Calculated properties

B segregated at the Σ9 (114)[1-10] symmetric tilt grain boundary in fcc Ir, solute coverage of one atom per 1.25 nm² / r²SCAN (remark: not checked against measurements; the parted cell's thin grains changed as it relaxed) / surface segregation energy from an interstitial site in bulk Ir, solute at its most stable site on either fracture surface (negative if bound) -2.39 eV